K2Ag2SnS4 (Fddd)
functional: r2SCAN+rVV10
volume: 25.5 Å³/atom

Ca2InNbO6 (P21/c)
functional: PBE
net spin moment: 0.00 μB/atom